Simulation summary

zinc-blende silicon carbide, substitutional Mn impurity at the Si site, most stable configuration of each charge state; r2SCAN (remark: not checked against measurements); (0/-) acceptor level above the valence band 1.51 eV; shift per unit pressure of the (0/-1) defect level measured from the valence band edge, ET − EV 11 meV/GPa; ∂(E_CBM − ε(0/-1))/∂P -14 meV/GPa
polar orthorhombic (Pca21) Hf0.5Zr0.5O2 with Mg on 6.25% of the cation sites and compensating vacancies on 3.12% of the O sites, stress-free, one quasi-random Hf15Zr15Mg2O62 cell, uniform polarization reversal through the tetragonal structure; HSE06 on r²SCAN+rVV10 geometries (remark: the tetragonal structure is distorted); calculated band gap Eg (at the transition state) 5.7 eV
amorphous Si3N4 with 4.3 NH2 and 4.3 NH per nm², C atom (bonded to H, 2 C and Zr; one of 5 alike) of intact adsorbed ZrCp(NMe2)3, coverage 0.86 per nm²; r²SCAN ΔSCF on r²SCAN+rVV10 geometries (remark: its lab check passed, but had no case like this; one small patch, and a learned potential made the glass; the surface is metastable, as it has a lower form; partly dissociated, with a bond stretched by over 18%; a bond of the surface opens); EB(C 1s) (adsorbate-free surface E_vac = 0, calibrated to one experimental line) 289.56 eV
monoclinic HfO2 (P21/c), interstitial C, net spin 0 μB at charge +4 and 1 μB at charge +3, in a metastable form at charge +3; HSE06 (remark: one charge is never the lowest (negative U); the host also self-traps holes; such energies were too low in their lab check); vertical emission energy for radiative hole capture at charge state +3 3.26 eV
single Cu atom on freestanding 1H-phase MoTe2 monolayer with two Te vacancies on opposite faces at nearest sites; HSE06+rVV10 on r²SCAN+rVV10 geometries (remark: not checked against measurements; leaving the opening costs more); penetration barrier through the sheet from the landing site 0.86 eV
amorphous InGaZnO_x (In/Ga/Zn molar ratio 10/1/1), O atom (bonded to 3 In; 4.00 Å from the defect) at an O vacancy holding one H (charge +1; as H on metal; the missing O was bonded to 2 In and 1 Ga; nearest metals Ga at 2.0 Å, In at 2.4 Å, In at 2.7 Å, In at 3.1 Å and In at 3.3 Å); LAK on r²SCAN geometries (remark: such values missed their lab check; a learned potential made the glass); ¹⁷O quadrupolar coupling constant C_Q 2.68 MHz
H/Si(100)-(2×1) at one H per dimer atom, bis(cyclopentadienyl)dihydridomolybdenum adsorbed, in-plane cell area 1.18 nm², pressure of the gas 10 Pa; transition-state theory on optB88-vdW//r²SCAN+rVV10 (remark: not checked against measurements); log10(equilibrium coverage) of the molecularly adsorbed species at 250 °C, as a fraction of sites and with reactions neglected -7.6
the gas-phase dissociative ionization e⁻ + TaO(OH) → Ta(OH)⁺ + O + 2 e⁻; ωB97M-V//ωB97X-D3(BJ) (remark: not checked against measurements; spin-contaminated; a ground state's spin is unsure); 0 K thermochemical threshold energy 14.94 eV
HfZrO4 (Pc), Ge on Hf's site, polar orthorhombic phase, Hf and Zr in alternate (001) planes, charge -1, spin 1/2, about C1 symmetry, nucleus: Ge with 3 O at 1.85 to 1.93 Å, part of the defect and with the most spin; r²SCAN on HSE06 geometries (remark: this charge is never the stable one; the sign means little, as η is near 1); ⁷³Ge quadrupolar coupling constant -28.2 MHz
amorphous InGaZnO_x (In/Ga/Zn molar ratio 1/1/4), O atom (bonded to 2 In, 1 Ga and 1 Zn; 2.72 Å from the defect) at interstitial H (charge -1; as H on metal; nearest metals Ga at 1.6 Å, Zn at 2.6 Å, Zn at 2.9 Å, Zn at 3.0 Å and Zn at 3.0 Å); HSE06 on r²SCAN geometries (remark: such values missed their lab check; a learned potential made the glass; usually not the lowest form at this charge); ¹⁷O quadrupolar coupling constant C_Q -1.68 MHz
reaction Ru(CH2CHCHCH2)(PhEt)* → Ru(CH2CHCHCH)(PhEt)* + H* on Ru(10-15), PhEt: ethylbenzene; rev-vdW-DF2 (remark: this method missed its lab check); activation energy (Ea) relative to the adsorbed reactant state 0.67 eV; energy of the activated complex relative to the reactant in the gas phase -3.84 eV
SiO2 (amorphous, dried, strained and exposed Si, free OH: 1.4/nm²), N atom (in C3H8N; bonded to 2 C, and to Si of the surface) of reacted Zr(NEtMe)4 (split into C9H24N3Zr (on O and Si) and C3H8N (on Si)), adsorbed at an areal density of 0.69/nm²; PBEsol ΔSCF on r²SCAN+rVV10 geometries (remark: not checked against measurements; one small patch, and a learned potential made the glass; the surface is metastable, as it has a lower form; other products may be lower); N 1s binding energy minus that of N bonded to 2 C and Zr in gas-phase Zr(NEtMe)4 0.59 eV
amorphous In-Ga oxide (In:Ga = 3:1), 14 non-hydroxyl O atoms (those within 4 Å of the defect) at interstitial H (charge -1; as a hydroxyl; nearest metals Ga at 2.5 Å, Ga at 2.5 Å, In at 2.5 Å, In at 2.6 Å and In at 2.7 Å); r2SCAN (remark: not checked against measurements; a learned potential made the glass; metals trap two of the electrons, and in HSE06 such forms are almost never as stable as charge +1; without the cell's charged background, about 0.2 eV higher per unit of positive charge); mean O 1s ΔBE (initial state, same atoms, defective minus defect-free) -0.03 eV
Ge:Hf0.5Zr0.5O2 in the antipolar Pbca phase, 6.25 cation% Ge, epitaxial constraint: polar phase (001), biaxial strain -2%, orientation of lowest energy for this phase, 1 SQS, Hf15Zr15Ge2O64; r²SCAN+rVV10; effective coordination number of O 3.3; average bond length lav of O 2.110 angstrom
clean Mo(110), reaction Mo(PhEt)2 → C16H19Mo* + H* (by C-H scission; Mo(PhEt)2 = bis(ethylbenzene)molybdenum) at a full inhibitor layer of 3-hexyne (bound by hexyne → C6H9* + ½ H2; 3.3 per nm²), less one molecule per cell,, lateral cell area: 1.54 nm²; rev-vdW-DF2//r²SCAN+rVV10 (remark: not checked against measurements); reaction barrier from the adsorbed state 0.87 eV
reaction CuCl* → Cu* + Cl* on Al-terminated θ-CuAl2(001) precovered with 15.7 Al per nm², simulation cell of 1.46 nm² in the surface plane; harmonic transition-state theory on RPBE//rev-vdW-DF2 (remark: the surface itself rearranges; an adsorbed state may be short-lived; it may split as it lands); log10 of the rate constant of the forward reaction in s⁻¹ at 200 °C 11.9; log10 of the rate constant of the forward reaction in s⁻¹ at 300 °C 12.0; log10 of the rate constant of the forward reaction in s⁻¹ at 400 °C 12.1
HF-mediated Si–Ge bond scission in the SiGe model cluster SiH(GeH3)2-GeH3 in water, 3 additional explicit H₂O, etchant at 1 mol L⁻¹, associative reaction path; ωB97M-V/SMD//B3LYP-D4 (remark: this method missed its lab check; ωB97M-V's barriers for Ge and SiGe are far above those from measured etch rates); ΔG‡ component at 25 °C from the electronic energy in vacuum 107.8 kJ mol⁻¹; implicit solvation term in ΔG‡ (25 °C) -49.1 kJ mol⁻¹; ZPE contribution to ΔG‡ at 25 °C -3.7 kJ mol⁻¹; thermal contribution to the activation enthalpy (excluding zero-point energy) at 25 °C 1.1 kJ mol⁻¹; entropy term (-TΔS) of the free energy barrier at 25 °C 49.6 kJ mol⁻¹
clean Cu2O(111) surface, ordered monolayer of the thiol C7H8S (R-SH → RS* + H*, R = benzyl, H* on a surface anion), areal density 4.84 nm⁻², 3-molecule supercell; rev-vdW-DF2 (remark: this kind of calculation missed its lab check; such tilts were far too large; a non-stoichiometric surface may be more stable; the molecules pull a cation off the surface, and may etch it); average tilt of the tails away from the perpendicular to the surface 23 degrees
Au–Bi pair (neutral atoms, isolated), lowest state identified, negative values mean the bismuth end is negative; scalar-relativistic r²SCAN; electric dipole moment at an internuclear distance of 1 Å 2.24 D; electric dipole moment at an internuclear distance of 1.1 Å 1.59 D; electric dipole moment at an internuclear distance of 1.2 Å 0.82 D; electric dipole moment at an internuclear distance of 1.3 Å 1.03 D; electric dipole moment at an internuclear distance of 1.4 Å 0.62 D; electric dipole moment at an internuclear distance of 1.5 Å 0.30 D
gas-phase negative ion formation via e⁻ + RuO2Br → RuOBr⁻ + O; PBE0-D3(BJ)//ωB97X-D3(BJ) (remark: not checked against measurements); 0 K thermochemical threshold energy 2.24 eV
dinickel silicide (Ni2Si) (Pnma), substitutional C impurity at the Si site; PBEsol + defect scattering theory (remark: not checked against measurements); direction-averaged residual resistivity per atomic percent in the dilute limit 14.6 μΩ cm per at.%
homogeneous gas reaction RhCl(CO)2 + H → Rh(CO)2 + HCl (abstraction by H); transition-state theory with Eckart tunneling on CCSD(T)//ωB97X-D3(BJ) (remark: not checked against measurements; in ωB97M-V at 300 °C it's limited by collisions, so only an upper bound; part of the path wasn't followed, so the barrier may be higher; overstated, as the saddle lies below the reactants; its basis overbinds saddles with such heavy atoms, so the barrier is probably too low); log₁₀ of the rate coefficient in cm³ molecule⁻¹ s⁻¹ at 100 °C in the high-pressure limit -8.7; log₁₀ of the rate coefficient in cm³ molecule⁻¹ s⁻¹ at 200 °C in the high-pressure limit -8.6; log₁₀ of the rate coefficient in cm³ molecule⁻¹ s⁻¹ at 300 °C in the high-pressure limit -8.6; log₁₀ of the rate coefficient in cm³ molecule⁻¹ s⁻¹ at 400 °C in the high-pressure limit -8.5
MgCp2 adsorbed on bare bixbyite In2O3(111), coverage 0.56 per nm², intact; r²SCAN+rVV10 (remark: partly dissociated, with a bond stretched by over 18%); sum of the net atomic Bader charges over the adsorbate 0.23 e; adsorption-induced vacuum level shift -0.02 eV
amorphous InGaZnO4 of low density (5.53 g/cm³), O atom (bonded to 1 Ga and 2 Zn at 1.83 to 2.10 Å), defect-free, quenched sample 8; r2SCAN (remark: such values missed their lab check; a learned potential made the glass; the sign means little, as η is near 1); ¹⁷O quadrupolar coupling constant C_Q 5.11 MHz; EFG asymmetry parameter η 0.90